DFT results

formula, system, functional, remark, energy of the crystal that it was cut from relative to the bulk monoclinic (P21/c) phase [meV per cation]
a free-standing (001) film of 8 cation layers cut from polar orthorhombic (Pca21) ZrO2, "polar axis c, with 2 H2O taken up on each face per 27 Å² cell, faces named by its polarization as cut", r2SCAN on r2SCAN+rVV10 geometries, not checked against measurements, 50.0
a free-standing (111) film of 2 cation layers cut from polar orthorhombic (Pca21) Hf0.5Zr0.5O2, "polar axis c, Hf and Zr in alternate planes, 1×2 cell, with 1 × (O²⁻ added on the positive face and O²⁻ taken off on the negative face) per 91 Å² cell", HSE06 on r2SCAN+rVV10 geometries, not checked against measurements, 66.5
"free-standing HfO₂ slab (parent phase: antipolar orthorhombic Pbca, orientation: (100), cation layers: 4)", "indexed on a 10.0 × 5.2 × 5.0 Å cell, bare", r2SCAN+rVV10, not checked against measurements, 24.0